- InGaZnO4 in a low-density amorphous state at 5.53 g/cm³, O atom (bonded to 2 In and 2 Zn at 1.96 to 2.16 Å), defect-free quenched configuration #2: r2SCAN with semicore states (remark: such values missed their lab check; a learned potential made the glass) oxygen-17 quadrupolar coupling C_Q 1.81 MHz
- amorphous In-Ga-Zn oxide (In:Ga:Zn = 1:1:4), O atom (bonded to 3 In and 1 Ga; 3.26 Å from the defect) at interstitial H (charge -1; as a hydroxyl; nearest metals Zn at 2.3 Å, In at 2.6 Å, Ga at 2.7 Å, In at 2.8 Å and Ga at 2.8 Å): HSE06 on r2SCAN geometries (remark: such values missed their lab check; a learned potential made the glass; it may ionize in a larger cell; metals trap two of the electrons, and in HSE06 such forms are almost never as stable as charge +1) oxygen-17 quadrupolar coupling C_Q -2.01 MHz
- a-In-Zn-O (cation ratio In:Zn = 1:1), O atom (bonded to 2 In and 2 Zn; 3.56 Å from the defect) at an O vacancy holding one H (charge +1; as H on metal; the missing O was bonded to 1 In and 3 Zn; nearest metals Zn at 1.7 Å, In at 2.2 Å, Zn at 2.4 Å, Zn at 2.5 Å and In at 3.3 Å): DFT-r2SCAN (remark: such values missed their lab check; a learned potential made the glass) oxygen-17 quadrupolar coupling C_Q 2.61 MHz, η_Q 0.02
- amorphous In-Ga-Zn oxide (In:Ga:Zn = 1:3:2), O atom (bonded to 1 Ga and 3 Zn; 3.38 Å from the defect) at an O vacancy (charge 0; the missing O was bonded to 1 In, 1 Ga and 2 Zn; nearest metals Ga at 1.4 Å, Zn at 1.4 Å, In at 2.5 Å, Zn at 2.7 Å and Zn at 3.4 Å): HSE06 on r2SCAN geometries (remark: such values missed their lab check; a learned potential made the glass) oxygen-17 quadrupolar coupling C_Q 3.33 MHz